Computed values

| Compound | Symmetry | Method | Remark | E_mix (ref. Hf3N4 and Ti3N4, both Pnma) [meV per atom] |
|---|---|---|---|---|
| ordered Hf0.25Ti2.75N4 | Pm | HISS+SOC | doubtful: it includes the strain energy of another functional's geometry | 7.585 |